DFT results

A W_{Ta} center in TaRuPt2 in P4/mmm, #123 (1 in every 8 substituted) was studied in MACE-MPA-0 (machine-learned potential), where its substitution energy equals 1.83 eV.
Within rVV10, a C_{N} center in ScZrN in P3m1, #156 (1 in every 9 substituted) (remark: doubtful: it includes the strain energy of another functional's geometry) is found to have a substitution energy of 2.14 eV.